1. Au4Ge in I4/m: HSE06 hybrid DFT lowest optical phonon at the zone centre (negative if imaginary) 52.82 cm⁻¹
2. PN2Cl5 in P1, at 1.5 GPa: evGW@r²SCAN computed band gap 7.19 eV
3. Ca9Te2SeC9 in P-62m: r2SCAN meta-GGA lattice constant a 7.179 Å, lattice constant c 9.461 Å, density 3.158 g/cm³, mean distance to the nearest neighbour 2.141 Å
4. Mn2Zn5Ga in Pbam: HSE06 hybrid DFT energy of formation -0.05 eV per atom
5. MoTlO4 in Cmmm: r2SCAN meta-GGA density 7.832 g/cm³, mean distance to the nearest neighbour 1.990 Å, lattice constant a 6.869 Å, lattice constant b 6.922 Å, lattice constant c 3.249 Å, mean distance from the Tl site to its 6 nearest neighbours 2.244 Å
6. C2H18CdN2O12S2 in P-1, +1.6% biaxial strain in the (001) plane, other dimensions held: DD-RSH-CAM computed band gap 9.80 eV
7. In2Ga2SbTe3 in Imm2: DFT-LDA (remark: doubtful: it includes the strain energy of another functional's geometry) energy of formation -0.20 eV per atom
8. Al2TeS in P4/mmm: MACE-MPA-0 (machine-learned potential) lowest optical phonon at the zone centre (negative if imaginary) -204.8 cm⁻¹